## Mg2HfPt3 (P-3m1)
DFT-PBEsol results
mean density of states in a window of roughly ±0.4 eV centred on E_F: 0.474 states/eV per atom
C11: 221.8 GPa
C12: 124.3 GPa
C13: 94.38 GPa
C33: 251.5 GPa
C44: 17.75 GPa

## Ta2W2SSe7 (P3m1)
r2SCAN+D3(BJ) results
mean density of states in a window of roughly ±0.4 eV centred on E_F: 0.344 states/eV per atom

## Ti3Ir2PdZnIn2 (Amm2)
WC results
mean density of states in a window of roughly ±0.4 eV centred on E_F: 0.642 states/eV per atom

## TiAu4 (I4/m)
WC results
remark: doubtful: the average over energy may be far from the value at the Fermi level itself, and can even change the other way
mean density of states in a window of roughly ±0.4 eV centred on E_F: 0.751 states/eV per atom